DFT results

Task: estimate the r²SCAN+rVV10 result for BaSbO3 (space group R-3).
Answer: average LO phonon energy 56 meV and static dielectric constant ε0 in the Fröhlich polaron model 45.0

Q: What does r²SCAN give for LiCuO (space group I4/mmm)?
A: The average LO phonon energy is 67 meV, the high-frequency dielectric constant ε∞ used in the polaron model is 5.43 and the static dielectric constant ε0 in the Fröhlich polaron model is 7.9.